A surface O atom (bonded to 2 Ti, and to Mo of the adsorbate; 0.1 Å above the adsorbate-free surface's top heavy atom) beside reacted MoO2Cl2 (split into ClMoO2 (on O and Ti) and Cl (on Ti)) on clean rutile TiO₂(110) (surface coverage 0.87 nm⁻²) was studied in r2SCAN+rVV10 (remark: other products may be lower), where its shortest bond length O-Ti equals 2.18 Å, its longest bond length O-Ti equals 2.19 Å and its bond length O-Mo (to the adsorbate) equals 1.81 Å.